amorphous 47.7ZnO-16.3In<sub>2</sub>O<sub>3</sub>-27.9SnO<sub>2</sub>-8.1WO<sub>3</sub> (mol%) by r2SCAN+rVV10 (remark: a learned potential made the glass) → high-frequency dielectric constant ε<sub>∞</sub> 4.28, ε<sub>s</sub> 16.2
amorphous Sb40As14Se46 by r2SCAN with HSE06's shift (remark: a learned potential made the glass) → refractive index at 1550 nm 3.755
Fe<sub>69</sub>Ta<sub>16</sub>C<sub>10</sub>B<sub>5</sub> metallic glass by r²SCAN (remark: a learned potential made the glass) → volumetric mass density 9.65 g/cm^3
a-Hf<sub>33.33</sub>O<sub>66.67</sub>, Mn atom occupying a Hf site (Mn<sub>Hf</sub>), mean over sites, Fermi level at the valence band's top, against δ-Mn and hcp Hf by r²SCAN (remark: the same calculation in HSE06 failed its lab check; a learned potential made the glass) → E<sub>f</sub> (q = +1) 5.90 eV, E<sub>f</sub> (q = 0) 6.22 eV, E<sub>f</sub> (q = -1) 7.72 eV, E<sub>f</sub> (q = -2) 10.15 eV
a-Si<sub>0.72</sub>Zr<sub>0.21</sub>Al<sub>0.07</sub>O<sub>0.405</sub>N<sub>1.04</sub> by r2SCAN+rVV10 (remark: a learned potential made the glass) → ⟨Z*⟩ of Al 2.82 e, ⟨Z*⟩ of N -2.57 e, ⟨Z*⟩ of O -2.18 e, ⟨Z*⟩ of Si 3.33 e, ⟨Z*⟩ of Zr 4.53 e
a-C<sub>61</sub>H<sub>24</sub>B<sub>15</sub> (ρ = 2.814 g/cm³) by r2SCAN+rVV10 (remark: a learned potential made the glass; the glass is under strong stress; this method failed its lab check; its conductivities tend to be low) → thermal conductivity at 100 K from Allen-Feldman theory 0.441 W/m-K, thermal conductivity at 150 K from Allen-Feldman theory 0.840 W/m-K, thermal conductivity at 200 K from Allen-Feldman theory 1.25 W/m-K, thermal conductivity at 250 K from Allen-Feldman theory 1.62 W/m-K, thermal conductivity at 400 K from Allen-Feldman theory 2.43 W/m-K, thermal conductivity at 500 K from Allen-Feldman theory 2.76 W/m-K
amorphous Si55B45 oxynitride with 10% N by r2SCAN+rVV10 (remark: a learned potential made the glass) → ⟨Z*⟩ of B 2.16 e, ⟨Z*⟩ of N -1.85 e, ⟨Z*⟩ of O -1.61 e, ⟨Z*⟩ of Si 3.25 e
amorphous 61ZrO<sub>2</sub>-39TiO<sub>2</sub> (mol%) by r2SCAN+rVV10 (remark: a learned potential made the glass) → specific heat capacity in the harmonic approximation at 500 K 0.625 J/(g K), specific heat capacity in the harmonic approximation at 600 K 0.647 J/(g K)
amorphous 62.4SiO<sub>2</sub>-31.7GeO<sub>2</sub>-5.8B<sub>2</sub>O<sub>3</sub> (mol%) by r²SCAN (remark: a learned potential made the glass) → low-frequency dielectric constant 4.125
amorphous 65ZnO-35SnO<sub>2</sub> (mol%) by r2SCAN+rVV10 (remark: a learned potential made the glass; this method failed its lab check; its conductivities tend to be low) → thermal conductivity at 600 K from Allen-Feldman theory 0.918 W/m-K
a-Sc<sub>40</sub>O<sub>60</sub>, P atom occupying a Sc site (P<sub>Sc</sub>), site-averaged, E<sub>F</sub> at the VBM, relative to black P and hcp Sc by r²SCAN (remark: the same calculation in HSE06 failed its lab check; a learned potential made the glass) → E<sub>f</sub> (q = +2) 0.00 eV, E<sub>f</sub> (q = +1) 3.75 eV, E<sub>f</sub> (q = 0) 5.74 eV, E<sub>f</sub> (q = -1) 9.68 eV
a-Hf<sub>0.62</sub>Si<sub>0.38</sub>O<sub>1.687</sub>N<sub>0.209</sub> by r2SCAN+rVV10 (remark: a learned potential made the glass; this method failed its lab check; its conductivities tend to be low) → thermal conductivity at 100 K from Allen-Feldman theory 0.334 W/m-K, thermal conductivity at 150 K from Allen-Feldman theory 0.456 W/m-K, thermal conductivity at 200 K from Allen-Feldman theory 0.550 W/m-K, thermal conductivity at 250 K from Allen-Feldman theory 0.620 W/m-K, thermal conductivity at 400 K from Allen-Feldman theory 0.742 W/m-K, thermal conductivity at 500 K from Allen-Feldman theory 0.784 W/m-K